1. VPdAu (#59), (2,2) superlattice: SevenNet-l3i5 (machine-learned potential) formation energy from the elements -0.14 eV per atom
2. ZrScAl (#156), (2,2) superlattice: r2SCAN formation energy from the elements -0.37 eV per atom
3. SrMg2Sn2 (I4/mmm): vdW-DF-cx (remark: doubtful: it includes the strain energy of another functional's geometry) formation energy from the elements -0.50 eV per atom
4. Mg₄Ag₆InHg (#11), (2,2) superlattice: MACE-MPA-0 (machine-learned potential) formation energy from the elements -0.17 eV per atom
5. Zr₈Rh₂FeNi (#90), (2,2) superlattice: LDA (remark: doubtful: it includes the strain energy of another functional's geometry) formation energy from the elements -0.40 eV per atom
6. Co2AlGaGe2 (Pmc21), 1 + 1 superlattice: PET-OMat-S (machine-learned potential) formation energy from the elements -0.26 eV per atom
7. HfTaCr₄ (#216): RPA@r²SCAN formation energy from the elements -0.14 eV per atom
8. ordered Cd₀.₅Hg₀.₅P₂ (#22): r2SCAN formation energy from the elements -0.07 eV per atom